First-principles data

pristine Mo(110), surface Mo atom (bonded to 2 H and 10 Mo; level with the adsorbate-free surface's top heavy atom) beside the adsorbed product of the step H2 → H* + H* (H2 dissociates at a bond to H), areal coverage of 0.89 per square nanometer; r²SCAN on r²SCAN+rVV10 geometries (remark: the product may have lower forms); Bader charge of Mo (ground state) 0.28 e; Bader charge of Mo (with the core hole, counting its charge) -0.17 e